Formula, Case, Method, Reacting C-H distance at the transition state [Å], Reacting H-Ru distance at the transition state [Å], Reacting C-Ru distance at the transition state [Å]
"Ru (0001), bare", "reaction CoCp2 → C10H9Co* + H* (by C-H scission; CoCp2 = bis(cyclopentadienyl)cobalt) at a full inhibitor layer of acetylacetone (enol) (bound by Hacac → C5H7O2* + ½ H2; 2.5 per nm²), less one molecule per cell,, 1.57 nm² periodic slab model", r2SCAN+rVV10, 1.50, 1.66, 2.05